Task: estimate the r²SCAN result for SrNi2Ge2 (I4/mmm).
Answer: density 6.53 g/cc, decomposition energy (negative if stable) -16 meV per atom, E_coh per atom 4.28 eV per atom and density of states at the Fermi level 0.59 per eV per atom

Q: What does r²SCAN give for PbMgO3 (R3c)?
A: The total magnetic moment per atom is 0.00 μB per atom.

Task: estimate the r²SCAN result for Mn2FeAl3 (P4/mmm).
Answer: formation energy from the elements -0.28 eV per atom

Q: What does AMSET (on r²SCAN's bands) give for kesterite-type Cu2ZnGeS4?
A: The μe in the photovoltaic cell is 569.2 cm²/(V s) and the hole mobility in the cell is 61.8 cm²/(V s).

Q: What does diffusion Monte Carlo on cohesion (with LDA's fixed nodes) give for SiAs4Se8 (P-4)?
A: The cohesive energy E_coh from diffusion quantum Monte Carlo is 3.02 eV per atom.

Task: estimate the r²SCAN result for NaCuO2 (C2/m).
Answer: formation energy from the elements -1.16 eV per atom

Q: What does r²SCAN give for Hf2P (I4/mcm)?
A: The volume is 17.7 Å^3/atom.

Task: estimate the r²SCAN+rVV10 result for rhombohedral Al4C3.
Answer: formation energy from the elements -0.23 eV per atom
In the lab, it shows a formation enthalpy of -209.2 kJ/mol (hexagonal, 298 K).